First-principles data

Task: estimate the CHGNet 0.3.0 (machine-learned potential) result for Ga<sub>5</sub>Cu<sub>3</sub>Ru (space group I-4m2, No. 119) (remark: doubtful: it relaxed to a cell whose proportions differ from the given one's by over 8%).
Answer: volume per atom 16 Å3/atom

Task: estimate the r²SCAN+D3(BJ) result for C<sub>6</sub>Cl<sub>4</sub>O<sub>2</sub> (space group P2<sub>1</sub>/c, No. 14) (at 4.5 GPa).
Answer: lowest ω<sub>opt</sub>(Γ) (< 0 if imaginary) 32.98 1/cm